DFT results

Measurements on Ni3Fe (Pm-3m) find an ordered moment of 3.1 μB (single crystal, for Fe, 300 K, atomically ordered, neutron scattering). Within DFT-PBE, L12 Ni3Fe is found to have a DOS near EF (about ±0.2 eV) of 0.729 states/eV per atom, an average band velocity magnitude at EF of 3.305 10⁵ m/s, a spin polarization near EF of -59.31 % and a highest spin magnetic moment among all atomic sites of 2.850 μ_B.